With r2SCAN, we obtain for rhombohedral Pt2Ti2GeSi [R3m] ((0001) biaxial strain, ε = -3%) an energy relative to the unstrained structure of 32.98 meV/atom and a ⟨σ∥⟩ (tension positive) of -10.51 GPa.